Calculated properties

Formula & Case & Method & Remark & Result \\
\hline
bare Ge(100) in the p(2×2) buckled-dimer reconstruction & surface Ge atom (bonded to 2 Ge, and to O of the adsorbate; 0.8 Å below the adsorbate-free surface's top heavy atom) beside adsorbed atomic O, coverage 0.78 per nm² & r2SCAN ΔSCF on r2SCAN+rVV10 geometries & a 3p hole stands in for the 3d one; a bond of the surface opens; less sure, as electrons probably drifted into a level that the hole pulls down & Ge 3d5/2 BE (vs. E_vac of the adsorbate-free surface, one-point calibration to experiment) 34.45 eV; Ge 3d5/2 BE shift from the substrate signal 0.65 eV; final-state (screening) contribution to the Ge 3d5/2 binding energy shift from the substrate line -0.03 eV \\
Si₀.₅Ge₀.₅(100)-p(2×2) (clean, asymmetric-dimer model) & surface Ge atom (bonded to 3 Si, and to B of the adsorbate; 0.4 Å below the adsorbate-free surface's top heavy atom) beside reacted BCl3 (split into BCl2 (on Ge) and Cl (on Si)), coverage 0.82 per nm² & r2SCAN ΔSCF on r2SCAN+rVV10 geometries & its lab check passed, but had no case like this; one random arrangement of the alloy; a 3p hole stands in for the 3d one; other products may be lower & Ge 3d5/2 BE (vs. E_vac of the adsorbate-free surface, one-point calibration to experiment) 34.01 eV; Ge 3d5/2 BE shift from the substrate signal 0.09 eV; ΔBE_initial(Ge 3d5/2) vs. substrate peak -0.06 eV; final-state (screening) contribution to the Ge 3d5/2 binding energy shift from the substrate line 0.15 eV \\